DFT results

- Ba2Ni3As4 (space group Fmmm): r2SCAN meta-GGA density of states at the Fermi energy 0.50 per eV per atom
- SrTi2Nb2O6 (space group P4/mmm): r2SCAN+U heat of formation -2.86 eV/atom